Computed values

Compound	Space group	Case	Method	Remark	A(¹¹⁵In) principal value (smallest in magnitude) [MHz]	Principal ¹¹⁵In hyperfine coupling constant of intermediate magnitude [MHz]	¹¹⁵In HFC tensor principal value of greatest magnitude [MHz]
bixbyite In2O3	Ia-3	F on O's site next to Zn on In's site, charge +1, spin 1/2, on the In site with 6 O at a mean 2.19 Å, about C1 symmetry, nucleus: In with 6 O at 2.12 to 2.38 Å, 2.38 Å from the atom with the most spin	HSE06	the isotropic part lacks core polarization	-158	-164	-164